Calculated properties

With ωB97X-D3(BJ), we obtain for gaseous Nb(NtBu)(NEt2)2 (name: (tert-butylimido)bis(diethylamido)niobium) a ZPE of 11.059 eV.
With ωB97X-D3(BJ), we obtain for gaseous NbCl4(NCO)⁺ (doublet, cation of: tetrachloro(isocyanato)niobium) a ZPE of 0.524 eV, a lowest harmonic vibrational frequency of 20 cm^-1 and a highest vibrational frequency in the harmonic approximation of 2366 cm^-1.
With ωB97X-D3(BJ), we obtain for gaseous As(CF3) (name: (trifluoromethyl)arsenic) a ZPE of 0.372 eV, a lowest harmonic vibrational frequency of 229 cm^-1 and a highest vibrational frequency in the harmonic approximation of 1168 cm^-1.
With ωB97X-D3(BJ), we obtain for gaseous Te(OMe) (name: methoxotellurium) a ZPE of 1.129 eV, a lowest harmonic vibrational frequency of 93 cm^-1 and a highest vibrational frequency in the harmonic approximation of 3139 cm^-1.
With ωB97X-D3(BJ), we obtain for gaseous MgH2 (name: magnesium dihydride) a ZPE of 0.261 eV.
With ωB97X-D3(BJ), we obtain for gaseous TiF4(OMe2) (name: (dimethyl ether)tetrafluorotitanium) a ZPE of 2.521 eV.
Calculations on gaseous MoCl(CO)5 (name: pentacarbonylchloromolybdenum) with ωB97X-D3(BJ) yield a ZPE of 1.130 eV.
Calculations on gaseous Al(O2CH)2⁺ (singlet, cation of: bis(formato)aluminium) with ωB97X-D3(BJ) yield a ZPE of 1.377 eV.